Calculations on GaSb2BAs4 in P3m1 (on the lattice of GaAl2BAs4) with r²SCAN yield a calculated band gap of 0.0 eV.
Calculations on Ti3Ag2Ga intermetallic in P4/mmm with GGA-PBEsol (remark: doubtful) yield a Drude plasma energy (along c) of 2.478 eV.
Calculations on SrSnS2 (strontium tin sulfide) in R-3m (with the lattice vectors of SrPbS2) with GLLB-SC yield a calculated band gap of 2.5 eV.
Calculations on Nb2C in P-3m1 (+0.8% biaxial strain in the (10-10) plane) with PBEsol+DMFT yield a largest lasting moment of a d shell in the paramagnet of 0.051 μB, a largest instantaneous moment of a d shell of 1.683 μB and a mass enhancement of the quasiparticles of 1.081.
Calculations on Ga2AlBAs4 in R3m with r²SCAN0+SOC yield a calculated smallest direct gap of 1.567 eV.
With HSE, we obtain for CsNaK2I4 (cesium sodium potassium iodide) in P2/m a calculated band gap of 4.5 eV.
With MACE-MPA-0+D3(BJ) (machine-learned potential), we obtain for Hf2TiGeC4 in P3m1 (remark: doubtful: it relaxed to a cell whose proportions differ from the given one's by over 8%) a lowest optical phonon at the zone centre (negative if imaginary) of 59.71 cm⁻¹.
With GGA-PBEsol, we obtain for NaAg2AlF6 in R-3 (remark: without LO-TO splitting) a highest zone-center phonon of 557 cm-1.
With SOGGA, we obtain for Hg2Zn4S3Se3 in P3m1 a calculated band gap of 0.5 eV.
In the lab, unstrained ZnO (P63mc) shows a band gap of 3.4 eV (298 K). With HSE, we obtain for rock-salt zinc oxide in Fm-3m (under uniaxial strain of -1% in the [001] direction) a calculated smallest direct gap of 3.913 eV, an energy relative to the unstrained cell of 0.443 meV/atom and a uniaxial stress, positive in tension of -1.470 GPa.
With r²SCAN+D3(BJ), we obtain for Se4O9 in R-3 (-1% (0001) biaxial strain) a volume of 12 Å³/atom.
Calculations on BaMg3Se4 (barium magnesium selenide) in Pm-3m with BLYP yield a hole mass (harmonic mean over directions) of 0.339 m_e.
Calculations on HfSi2C3 in Imm2 with RS-DDH+SOC yield a calculated band gap of 1.2 eV.
Calculations on tantalum monoxide (TaO) in R-3m (with the lattice vectors of VO) with HSE (remark: without LO-TO splitting) yield a highest zone-center phonon of 746 cm-1.
With GGA-PBEsol, we obtain for Nb4Mo intermetallic in I4/m (-1% (001) biaxial strain) a calculated band gap of 0.0 eV.
With r²SCAN, we obtain for CsRbWF6 (cesium rubidium tungsten fluoride) in P3m1 a lowest optical phonon at the zone centre (negative if imaginary) of 50.88 cm⁻¹.